Calculations on a freestanding nanowire (growth direction [0001], diameter 0.48 nm) of hexagonal MoP [P-6m2, hexagonal] (4-atom Mo2P2 repeat unit) with DFT-r2SCAN (remark: this method missed its lab check on elements' work functions; partly reconstructed from the ideal cut; counted from a Fermi level inside its gap) yield a work function of 3.78 eV.
Calculations on an unsupported (100) film with a thickness of 2.94 nm, made of cubic Pt [Fm-3m, cubic] (number of atomic layers N = 15) with RPBE on rescaled PBEsol geometries (remark: this method missed its lab check on elements' work functions) yield a work function of 5.50 eV.
With r2SCAN+rVV10, we obtain for pseudomorphic Zn on Ru(0001) (3 monolayers) a work function Φ of 4.48 eV, a shortest interfacial bond length to substrate Ru of 2.66 angstrom, an atoms-in-molecules (AIM) charge per atom of the first layer of 0.11 e and a layer-resolved Hirshfeld spin moment per atom of the top layer, absolute value of 0.00 μ_B.
With rev-vdW-DF2//r2SCAN+rVV10, we obtain for initially bare TiN(100), after adsorbing 11.2 Br per nm² (0.71 nm² cell) (remark: a rebuilt layer, which a real surface needn't reach) a work function Φ of 5.82 eV and a modification-induced work function change, ΔΦ of 2.64 eV.
With DFT-r2SCAN, we obtain for an unsupported (110) film with a thickness of 0.76 nm, made of cubic NiSi2 [Fm-3m, cubic] (number of atomic layers N = 4) (remark: this method missed its lab check on elements' work functions) a work function of 4.60 eV.
With PBEsol on rescaled r2SCAN geometries, we obtain for a freestanding nanowire (growth direction [111], diameter 0.99 nm) of cubic Cu [Fm-3m, cubic] (42 atoms per unit cell) (remark: this method missed its lab check on elements' work functions) a work function of 4.38 eV.
Calculations on an adlayer of Cp on Al-terminated Al3Ta(110) (slab cell with a surface area of 1.4 nm²) with rev-vdW-DF2 yield a WF at 2.9 per nm² of 4.30 eV, a mean net charge per adsorbate from Bader analysis, coverage 2.9 per nm² of -0.75 e, a WF at 3.6 per nm² of 4.23 eV, a mean net charge per adsorbate from Bader analysis, coverage 3.6 per nm² of -0.75 e, a WF at 4.3 per nm² of 4.17 eV and a mean net charge per adsorbate from Bader analysis, coverage 4.3 per nm² of -0.80 e.
With rev-vdW-DF2, we obtain for adsorbed layer of N atoms on Ru(10-11) (slab cell with a surface area of 0.93 nm²) a WF at 8.6 per nm² of 5.96 eV, a mean net charge per adsorbate from Bader analysis, coverage 8.6 per nm² of -0.84 e, a WF at 9.7 per nm² of 6.13 eV, a mean net charge per adsorbate from Bader analysis, coverage 9.7 per nm² of -0.81 e, a WF at 11.9 per nm² of 6.40 eV and a mean net charge per adsorbate from Bader analysis, coverage 11.9 per nm² of -0.77 e.
Calculations on an unsupported (001) film with a thickness of 1.7 nm, made of orthorhombic TiSi2 [Fddd, orthorhombic] (slab of 8 atomic planes plus an ordered array of 5.1 oxygen adatoms per nm² on the upper face, indexed with a shortest and c longest) with RPBE on rescaled r2SCAN geometries (remark: this method missed its lab check on elements' work functions) yield a work function Φ averaged over both faces of 3.67 eV.
With rev-vdW-DF2, we obtain for SiCl* on Mo(321) (slab cell with a surface area of 1.11 nm²) (remark: at best metastable in rev-vdW-DF2) a WF at 5.4 per nm² of 5.16 eV, a mean net charge per adsorbate from Bader analysis, coverage 5.4 per nm² of -0.42 e, a WF at 10.8 per nm² of 5.33 eV and a mean net charge per adsorbate from Bader analysis, coverage 10.8 per nm² of -0.16 e.
With r2SCAN+rVV10, we obtain for pseudomorphic Zr on bare TiN(111), ending in Ti (2 monolayers) (remark: the slab's magnetism may be an artefact) a work function Φ of 4.44 eV, a shortest interfacial bond length to substrate Ti of 3.03 angstrom, an atoms-in-molecules (AIM) charge per atom of the first layer of -0.01 e, a layer-resolved Hirshfeld spin moment per atom of the top layer, absolute value of 0.53 μ_B and a d-band center (ε_d) of the topmost layer relative to E_F of 1.64 eV.
Calculations on an unsupported (100) film with a thickness of 0.66 nm, made of cubic CoSi [P213, cubic] (12 atomic planes, top and bottom both Co/Si-terminated, each 0.87 Å from the next Co/Si layer inward as cut, ordered overlayer of 5.2 N adatoms per nm² on the upper surface) with RPBE on rescaled r2SCAN geometries (remark: this method missed its lab check on elements' work functions) yield a work function Φ averaged over both faces of 4.66 eV.
Calculations on pseudomorphic W on bare WC(0001), ending in W (1 monolayer) with r2SCAN+rVV10 yield a work function Φ of 4.82 eV, a shortest interfacial bond length to substrate W of 2.56 angstrom, an atoms-in-molecules (AIM) charge per atom of the first layer of -0.08 e, a layer-resolved Hirshfeld spin moment per atom of the top layer, absolute value of 0.00 μ_B and a d-band center (ε_d) of the topmost layer relative to E_F of 0.14 eV.
Calculations on pseudomorphic Pd on bare TiN(100) (2 monolayers) with r2SCAN+rVV10 yield a work function Φ of 5.15 eV, a shortest interfacial bond length to substrate N of 2.07 angstrom, an atoms-in-molecules (AIM) charge per atom of the first layer of -0.14 e, a layer-resolved Hirshfeld spin moment per atom of the top layer, absolute value of 0.00 μ_B and a d-band center (ε_d) of the topmost layer relative to E_F of -1.36 eV.
Calculations on a freestanding nanowire (growth direction [111], diameter 0.99 nm) of cubic Nb [Im-3m, cubic] (12 atoms per unit cell) with DFT-r2SCAN (remark: this method missed its lab check on elements' work functions; the relaxation wasn't fully converged; magnetic here, unlike the bulk, perhaps spuriously) yield a work function of 4.05 eV.
With rev-vdW-DF2, we obtain for CH3CH(CH3)O adlayer on the Si/Ti-terminated Ti5Si3(0001) surface (slab cell with a surface area of 1.44 nm²) (remark: the program warned about an electronic state) a WF at 0.7 per nm² of 3.87 eV, a mean net charge per adsorbate from Bader analysis, coverage 0.7 per nm² of -0.72 e, a WF at 1.4 per nm² of 3.34 eV, a WF at 2.8 per nm² of 2.95 eV, a WF at 3.5 per nm² of 2.98 eV and a WF at 4.2 per nm² of 3.06 eV.
Calculations on a pseudomorphically strained Co thin film on an adsorbate-free Ti-terminated TiN(111) substrate (3 ML) with r2SCAN+rVV10 (remark: the slab's magnetism may be an artefact) yield a work function Φ of 4.04 eV, a shortest interfacial bond length to substrate Ti of 2.65 angstrom, an atoms-in-molecules (AIM) charge per atom of the first layer of -0.54 e, a layer-resolved Hirshfeld spin moment per atom of the top layer, absolute value of 2.14 μ_B and a d-band center (ε_d) of the topmost layer relative to E_F of -1.97 eV.
Calculations on a free-standing 0.83 nm diameter [110] nanowire of Ta [Im-3m] (14 atoms per repeat) with RPBE on rescaled r2SCAN geometries (remark: this method missed its lab check on elements' work functions) yield a work function of 3.34 eV.
Calculations on the clean Ir(100) surface after uptake of 13.6 H atoms/nm² (1.18 nm² slab cell) with rev-vdW-DF2//r2SCAN+rVV10 (remark: r2SCAN+rVV10 missed its lab check on level shifts) yield a work function Φ of 5.65 eV and a modification-induced work function change, ΔΦ of -0.16 eV.
With rev-vdW-DF2, we obtain for atomic Co adsorbed on Co/Si-terminated CoSi2(110) (slab cell with a surface area of 1.21 nm²) a WF at 23.9 per nm² of 5.44 eV and a mean net charge per adsorbate from Bader analysis, coverage 23.9 per nm² of -0.13 e.
With rev-vdW-DF2, we obtain for CHC adlayer/TiSi(210) (Si-terminated, b < c < a) (slab cell with a surface area of 0.97 nm²) (remark: the surface itself rearranges; at best metastable in rev-vdW-DF2) a WF at 10.3 per nm² of 3.70 eV and a mean net charge per adsorbate from Bader analysis, coverage 10.3 per nm² of -1.59 e.
Calculations on an unsupported (110) film with a thickness of 0.45 nm, made of cubic W [Im-3m, cubic] (number of atomic layers N = 2) with DFT-r2SCAN (remark: this method missed its lab check on elements' work functions) yield a work function of 4.61 eV.
With RPBE//r2SCAN+rVV10, we obtain for an otherwise bare NiSi(010) slab (Pnma, with b the smallest lattice parameter) carrying 7.1 I adatoms per nm² (1.13 nm² slab cell) (remark: a rebuilt layer, which a real surface needn't reach; the starting surface has a lower form) a work function Φ of 4.98 eV and a modification-induced work function change, ΔΦ of 0.43 eV.
With rev-vdW-DF2, we obtain for an adlayer of acac on Ni-terminated δ-Ni2Si(100) (axes b < a < c) (1.57 nm² cell, acac: acetylacetonate) a WF at 0.6 per nm² of 4.64 eV, a mean net charge per adsorbate from Bader analysis, coverage 0.6 per nm² of -1.06 e, a WF at 1.3 per nm² of 4.26 eV, a mean net charge per adsorbate from Bader analysis, coverage 1.3 per nm² of -1.05 e, a WF at 1.9 per nm² of 4.07 eV and a mean net charge per adsorbate from Bader analysis, coverage 1.9 per nm² of -1.07 e.